r2SCAN+rVV10 gives monoclinic NaTlGa₂Te₃ (C2/m) (temperature: 300) a lattice thermal conductivity along c at 300 K by the Boltzmann equation in r2SCAN of 0.74 W/(m K). DFT-r2SCAN predicts that tetragonal Be₂PoTe (I-42d) (temperature: 300) has a lattice thermal conductivity along c at 300 K by the Boltzmann equation in r2SCAN of 28.25 W/(m K) and a rise in the lattice thermal conductivity in r2SCAN at 300 K with one isotope of each element of 15.9 %. DFT-r2SCAN predicts that Li4Cu2TaVS8 (P-4m2) (temperature: 300) has a lattice thermal conductivity along c at 300 K by the Boltzmann equation in r2SCAN of 7.87 W/(m K).